{"formula": "Os2Al3", "sg": "I4/mmm", "case": "randomly placed Os atoms on Al sites, 6.0 per 100 lattice sites, or 10% of the Al sites, begun with parallel moments", "xc": "LDA on PBEsol geometries", "largest size of an atom's magnetic moment [μB]": 1.01}